{"formula": "FeNiIrZn intermetallic", "sg": "I-4m2, #119", "xc": "DFT-r2SCAN", "elastic constant C11 [GPa]": 299, "elastic constant C12 [GPa]": 114, "elastic constant C13 [GPa]": 205, "elastic constant C33 [GPa]": 238, "elastic constant C44 [GPa]": 128, "elastic constant C66 [GPa]": 83.3}
{"formula": "Sc4In5Ga2 intermetallic", "sg": "P2/m, #10", "xc": "DFT-r2SCAN", "elastic constant C11 [GPa]": 128, "elastic constant C12 [GPa]": 46.1, "elastic constant C13 [GPa]": 49.4, "elastic constant C22 [GPa]": 89.7, "elastic constant C23 [GPa]": 70.9, "elastic constant C33 [GPa]": 116}
{"formula": "MgIr3Ga2 intermetallic", "sg": "P4/mmm, #123", "xc": "DFT-r2SCAN", "elastic constant C11 [GPa]": 355, "elastic constant C12 [GPa]": 151, "elastic constant C13 [GPa]": 139, "elastic constant C33 [GPa]": 320, "elastic constant C44 [GPa]": 106, "elastic constant C66 [GPa]": 116}
{"formula": "MgIr3(SO4)6", "sg": "R3, #146", "xc": "DFT-r2SCAN", "elastic constant C11 [GPa]": 107, "elastic constant C12 [GPa]": 35.4, "elastic constant C13 [GPa]": 53.6, "elastic constant C33 [GPa]": 109, "elastic constant C44 [GPa]": 54.6, "elastic constant C14 [GPa]": -7.4}